Y$_{2}$NAs (No. 156)
functional: BLYP
calculated band gap: 1.47 eV

LaErPAs (No. 160), uniaxial strain ε = +1.5% along [0001]
functional: r2SCAN
calculated band gap: 0.00 eV